DFT results

crystal  symmetry  theory  remark  magnetic moment [μB/atom]
Nb2Sn  P63/mmc, #194  r²SCAN  -  0.00
Fe7Ti5O18  P1, #1  r2SCAN+U  -  0.67
Li2CdGeS4  Pmn21  HSE06  -  0.00
orthorhombic copper zinc silicon selenide  -  r²SCAN  -  0.00
MgAgGa  Immm, #71  r²SCAN  -  0.00
BiInO2  P63/mmc  r2SCANh  -  0.00
LiHfS2  R3m  r²SCAN  -  0.00
ScAl3N4  I-42m  HSE06  -  0.00
BiCuS  Pnma, #62  r2SCAN+rVV10  -  0.00
Pd3Se4  C2/m, #12  r²SCAN  -  0.00
Cu7Al  Fm-3m, #225  r²SCAN  -  0.00
PrMgTl  P-62m, #189  r²SCAN  4f moments left out  0.00
Hf2Mn3Ir  R-3m, #166  r²SCAN  the magnetic order is undecided  0.00
Sn5Te6  R-3m, #166  HSE06  -  0.00
RbLuBeF6  P21/m, #11  HSE06  -  0.00
scandium tellurate  P321, #150  HSE06  -  0.00
InGaBi2  P-4m2, #115  GGA-PBEsol  -  0.00
RaGeO3  R-3m, #166  r²SCAN  -  0.00
strontium silicofluoride  R-3m, #166  r2SCAN+rVV10  -  0.00
In3Te2  R-3m, #166  r²SCAN  -  0.00
MnGa2Se4  I-4  r2SCAN+rVV10  -  0.00
ThRu2Al10  Cmcm, #63  r²SCAN  -  0.00
SnS2  P21/c  HSE06+D3  -  0.00
tellurium pentoxide  P21, #4  r2SCAN+rVV10  -  0.00